Computed values

We ran DFT (r2SCAN) on ScTi₃Ir₄ (P4/mmm, No. 123) and found that its plasma energy is 4.72 eV, its RMS Fermi velocity is 3.76 ×10⁵ m/s, its ρλ is 10.1 ×10⁻¹⁶ Ω m², its lowest plasma frequency ωp is 3.75 eV, its maximum plasma energy ħω_p is 6.22 eV and its ρλ product along the best axis is 5.72 ×10⁻¹⁶ Ω m².

We ran r²SCAN+rVV10 shifted to the HSE06 gap on RbBa2PuBr8 (Pmmm) and found that its refractive index for 589 nm light polarised parallel to the a-axis is 1.78, its nb(589 nm) is 1.79 and its c-axis refractive index at 589 nm is 1.79.

We ran r²SCAN+U on Ba₃Co₂RuO₉ (Cm, No. 8) and found that its compression modulus is 114 GPa.

When Na₄CdH₆ (Cc, No. 9) is calculated with DFT (r2SCAN), the E above hull is 43 meV/atom, the cohesive energy Ec is 1.93 eV/atom and the mass density is 1.96 g/cm^3.

We ran DFT (r2SCAN) on Li₂Sn (Cmcm, No. 63) and found that its ε2 at 0.5 eV excluding the intraband (Drude) term is 20, its ε2 at 0.75 eV excluding the intraband (Drude) term is 21, its ε2 at 1 eV excluding the intraband (Drude) term is 19, its ε2 at 1.25 eV excluding the intraband (Drude) term is 18, its ε2 at 1.5 eV excluding the intraband (Drude) term is 16 and its ε2 at 2 eV excluding the intraband (Drude) term is 21.

We ran DFT (r2SCAN) on LaCo₂AsN (Cmcm, No. 63) and found that its elastic stiffness C11 is 227 GPa, its elastic stiffness C12 is 95.4 GPa, its elastic stiffness C13 is 116 GPa, its elastic stiffness C22 is 279 GPa, its elastic stiffness C23 is 57.7 GPa and its elastic stiffness C33 is 213 GPa.

When C₇H₁₆NPSi (P2₁/m, No. 11) is calculated with r²SCAN+rVV10, the energy separation between the two highest valence bands is 0.03 eV.

When MgPtCu₄ (F4̄3m, No. 216) is calculated with DFT (r2SCAN), the 5d-projected electron count per Pt site in the occupied bands is 9.3, the occupied Pt 5d band centre relative to EF is -2.99 eV, the 3d-projected electron count per Cu site in the occupied bands is 9.8 and the occupied Cu 3d band centre relative to EF is -3.05 eV.

We ran DFT (r2SCAN) on Rb₂YbP₂O₇ (C2/c, No. 15) and found that its 3p-projected electron count per P site in the occupied bands is 0.9, its occupied P 3p band centre relative to EF is -10.03 eV, its 2p-projected electron count per O site in the occupied bands is 4.7 and its occupied O 2p band centre relative to EF is -7.83 eV.

We ran DFT (r2SCAN) on the 155Gd Mössbauer spectrum of Gd₃Au₄Al₂ (C2/m, No. 12) and found that its ⟨δ⟩ relative to the SmPd₃ source is 0.38 mm/s.

We ran DFT (r2SCAN) on CaLaCu₄ (Immm, No. 71) (remark: metallic, and in good metals electrons carry most of the heat) and found that its electronic thermal conductivity from the Wiedemann–Franz law at room temperature is 28 W m-1 K-1, its Pugh ratio (K/G) is 3.65, its longitudinal wave speed cL is 3.86 km/s, its transverse acoustic velocity is 1.73 km/s, its average elastic wave velocity vm is 1.95 km/s, its T_Debye is 214 K and its κph,min is 0.55 W m-1 K-1.

We ran DFT (r2SCAN) on V₂NiPt₆ (Fmmm, No. 69) and found that its avg. Bader vol. (V) is 8.8 Å^3, its avg. Bader vol. (Ni) is 10.3 Å^3 and its avg. Bader vol. (Pt) is 16.8 Å^3.

When VPd14Al (P4/mmm) is calculated with DFT (r2SCAN), the heat of formation is -0.2 eV/atom.

We ran r²SCAN+rVV10 on In₃GaBi (P2₁/m, No. 11) and found that its distance between nearest gallium atoms is 2.68 Å, its nearest-neighbour bond length d(In–Ga) is 2.86 Å and its nearest-neighbour bond length d(In–Bi) is 3.15 Å.

When Ba₃AlSe₄Cl (Pnma, No. 62) is calculated with r²SCAN+rVV10, the Bader partial charge averaged over Ba sites is 1.50 e, the Bader partial charge averaged over Al sites is 2.25 e, the Bader partial charge averaged over Se sites is -1.48 e and the Bader partial charge averaged over Cl sites is -0.85 e.

When Zr2FeCu (P4/mmm) is calculated with DFT (r2SCAN), the 4d-projected electron count per Zr site in the occupied bands is 3.2, the occupied Zr 4d band centre relative to EF is -2.02 eV, the 3d-projected electron count per Fe site in the occupied bands is 6.8, the occupied Fe 3d band centre relative to EF is -1.74 eV, the 3d-projected electron count per Cu site in the occupied bands is 9.6 and the occupied Cu 3d band centre relative to EF is -3.43 eV.

When C₇H₇Cl₂CuN₇ (P1̄, No. 2) is calculated with r²SCAN+rVV10 shifted to the HSE06 gap, the E_onset (direct absorption, α = 1/μm) is 2.97 eV, the calculated absorption threshold measured from the band-gap energy is 0.05 eV, the E_onset (direct absorption, α = 10/μm) is 5.36 eV, the α at 589 nm (direct transitions only) is 0.00 per μm and the ideal solar conversion efficiency of a 0.5 micron thick PV cell without phonon-assisted absorption is 3.5 %.

We ran DFT (r2SCAN) on Ca₆Ag₂In (Immm, No. 71) and found that its Bader partial charge averaged over Ca sites is 1.18 e, its Bader partial charge averaged over Ag sites is -2.21 e and its Bader partial charge averaged over In sites is -2.64 e.

When Na₄Sc₃AlS₈ (R3̄m, No. 166) is calculated with hybrid DFT (HSE06), the calculated Eg is 2.4 eV.

When RbTmTe₄ (P4/nbm, No. 125) is calculated with r²SCAN+rVV10 (remark: 4f levels left out), the E above hull is 1 meV/atom, the mass density is 6.16 g/cm^3 and the heat of formation with spin-orbit effects included is -1.066 eV/atom.

We ran DFT (r2SCAN) on LaBiRu₂O₇ (Imma, No. 74) and found that its electric field gradient (EFG) Vzz at lanthanum nuclei is -18.0 ×10²¹ V/m², its EFG asymmetry parameter η at the La site is 0.42, its modulus of the lanthanum nuclear quadrupole coupling e²Qq/h is 89.6 MHz, its highest ν_NQR(La) is 18.8 MHz, its electric field gradient (EFG) Vzz at bismuth nuclei is -11.9 ×10²¹ V/m² and its EFG asymmetry parameter η at the Bi site is 0.20.

When Mg₈AuAl₂ (Immm, No. 71) is calculated with DFT (r2SCAN), the Bader partial charge averaged over Mg sites is 1.41 e, the Bader partial charge averaged over Au sites is -4.14 e and the Bader partial charge averaged over Al sites is -3.57 e.

We ran DFT (r2SCAN) on CsFe₂As₂ (I4/mmm, No. 139) and found that its 4p-projected electron count per As site in the occupied bands is 4.2 and its occupied As 4p band centre relative to the VBM is -2.74 eV.

When CsTl₂IF₂ (P2₁/m, No. 11) is calculated with r²SCAN+rVV10, the avg. Bader vol. (Cs) is 34.9 Å^3, the avg. Bader vol. (Tl) is 31.5 Å^3, the avg. Bader vol. (I) is 51.6 Å^3 and the avg. Bader vol. (F) is 15.8 Å^3.